{"formula": "alpha-quartz SiO2", "case": "phosphorus-vacancy pair (PSi–VO), net spin 1 μB at charge 0 and 0 μB at charge -1, in a metastable form at charge -1", "xc": "HISS", "remark": "such values missed their lab check", "emission width at 0 K (hole capture at charge -1) [eV]": 0.63}
{"formula": "HF-covered hydroxylated α-Al2O3(0001) (bridging OH 15.3 nm⁻², HF 5.8 nm⁻²)", "case": "1.37 nm² cell", "xc": "r²SCAN+rVV10", "remark": "a rebuilt layer, which a real surface needn't reach", "mean Bader charge (added H bonded to 1 O) [e]": 0.61, "mean H-O bond length (added H bonded to 1 O) [Å]": 0.972}
{"formula": "Al(C2H5)F* dissociation to AlF* + C2H5* on Al3Ti(110)-Al", "xc": "RPBE//rev-vdW-DF2", "remark": "the top lies below the separated reactants or products", "activation barrier from the adsorbed reactant [eV]": 0.51}
{"formula": "gas-phase dissociation Mo(NtBu)2Br2⁺ → Mo(NtBu)Br2⁺ + NtBu", "xc": "ωB97M-V//ωB97X-D3(BJ)", "remark": "not checked against measurements; the double hybrid and the other functionals disagree", "dissociation energy at 0 K [eV]": 3.89}
{"formula": "bare TiN(100)", "case": "reaction Zr(NMe2)4 → C8H23N4Zr* + H* (by C-H scission, on the surface's metal atoms; Zr(NMe2)4 = tetrakis(dimethylamido)zirconium) at a full inhibitor layer of acetic acid (bound by AcOH → C2H3O2* + ½ H2; 5.6 per nm²), 1.78 nm² cell, gas at 10 Pa", "xc": "transition-state theory on optB88-vdW//r²SCAN+rVV10", "remark": "not checked against measurements; from a constrained structure, not a true saddle; its electronic state is in doubt; with estimated vibrations", "log10 of the rate constant of the reaction from the adsorbed state in s⁻¹ (250 °C)": -20.1}
{"formula": "wet-etch step in which aqueous F⁻ breaks the Si(OH)F-Si bond on a Si(100)-like edge of the H-capped Si10 cage", "case": "3 further explicit waters, etchant at 1 mol/L, associative path", "xc": "LC-ωPBE-D3(BJ)/SMD//B3LYP-D4", "remark": "this method missed its lab check; the change with temperature is unreliable", "log10 of the Eyring rate per bond in s⁻¹ (80 °C, 1 mol/L of etchant)": 3.5}
{"formula": "ligand-exchange intermediate for IrCl(CO)3(g) + BH3(g) → IrH(CO)3(g) + BH2Cl(g)", "case": "singlet, with both the old and the new bonds", "xc": "PBE0-D3(BJ)//ωB97X-D3(BJ)", "remark": "not checked against measurements", "enthalpy at 298 K relative to the separated reactants [kJ/mol]": -98.1}
{"formula": "Si(100)-(2×1), with one H on each dimer atom", "case": "reaction Si-H* + B2H6 → Si-B2H5* + H2 (ligand exchange on a hydrogen-ended surface), 1.18 nm² cell", "xc": "r²SCAN+rVV10", "zero-point correction to the adsorption energy before reaction [eV]": 0.04}
{"formula": "Mg adatom on Mo(110)", "xc": "transition-state theory on r²SCAN+rVV10", "remark": "this method missed its lab check on barriers", "rate per path of hopping in the easiest direction (25 °C) [s⁻¹]": 1.4e+09, "rate per path of hopping in the easiest direction (100 °C) [s⁻¹]": 6.3e+09, "rate per path of hopping in the easiest direction (250 °C) [s⁻¹]": 3.6e+10, "rate per path of hopping in the easiest direction (400 °C) [s⁻¹]": 9.5e+10}
{"formula": "isolated system of one neutral scandium atom and one neutral barium atom", "case": "lowest electronic state found, relative to the separate atoms", "xc": "scalar-relativistic PBE0", "remark": "not checked against measurements", "interaction energy (0.6 Å apart) [eV]": 1066.5, "interaction energy (0.7 Å apart) [eV]": 634.6, "interaction energy (0.8 Å apart) [eV]": 405.2, "interaction energy (0.9 Å apart) [eV]": 271.0, "interaction energy (1 Å apart) [eV]": 183.1, "interaction energy (1.1 Å apart) [eV]": 122.4}
{"formula": "amorphous oxide with a metal composition of In:Ga:Zn = 5:1:3", "case": "O atom (bonded to 2 In and 1 Zn; to 2 In, 1 Ga and 1 Zn without the defect; 1.75 Å from the defect) at an O vacancy (charge 0; the missing O was bonded to 3 In and 1 Zn; nearest metals In at 1.7 Å, In at 1.9 Å, Zn at 2.2 Å, In at 2.7 Å and In at 3.5 Å)", "xc": "HSE06 on r²SCAN geometries", "remark": "such values missed their lab check; a learned potential made the glass", "quadrupole coupling C_Q of ¹⁷O [MHz]": 3.33}
{"formula": "formation of the ZrO⁺/O⁻ ion pair in electron collisions with free ZrO2 molecules", "xc": "PBE0-D3(BJ)//ωB97X-D3(BJ)", "remark": "not checked against measurements", "thermochemical threshold energy at 0 K [eV]": 11.73}
{"formula": "amorphous InGaZnO4", "case": "Zn atom (neighbours O at 1.93, 1.93, 1.96 and 2.12 Å; nearest metal Zn at 2.94 Å; 3.39 Å from the defect) at an O vacancy (charge +2; the missing O was bonded to 2 In and 1 Zn; nearest metals Zn at 2.0 Å, In at 2.1 Å, In at 2.3 Å, Zn at 2.7 Å and Zn at 3.1 Å)", "xc": "LAK ΔSCF on r²SCAN geometries", "remark": "not checked against measurements; a learned potential made the glass; without the cell's charged background, about 0.2 eV higher per unit of positive charge", "core-level Zn 2p binding-energy shift (relative to its element's mean in the defect-free film) [eV]": -0.08}
{"formula": "zinc and hafnium co-doped zinc blende GaN, 16.7 at.% Zn and 16.7 at.% Hf on the cation sublattice", "case": "stress-free, one quasi-random Ga32Zn8Hf8N48 cell", "xc": "DFT (PBEsol)", "remark": "not checked against measurements", "lattice constant a [Å]": 4.581}
{"formula": "asymmetric 58° boundary between (5 -7 2 11)- and (5 -3 -2 -1)-terminated grains of hcp Ru", "xc": "RPBE", "remark": "not checked against measurements", "grain boundary energy [J/m²]": 1.99}
{"formula": "N_Ti defect 1.1 Å beneath the Si/Ti-terminated (0001) surface of Ti5Si3", "case": "N relaxes off the site", "xc": "r²SCAN+rVV10 on rescaled rev-vdW-DF2 geometries", "remark": "the same calculation in rev-vdW-DF2 missed its lab check on pure metals; the slab may have a lower magnetic state; not fully relaxed; a whole plane shifted sideways, so it may depend on the slab's size", "substitution energy (N taken from gaseous NH3 minus 3/2 H2, Ti returned to solid Ti) [eV]": 2.60, "segregation energy (from the like site 3.8 Å deep, negative if this site is favored) [eV]": -1.04}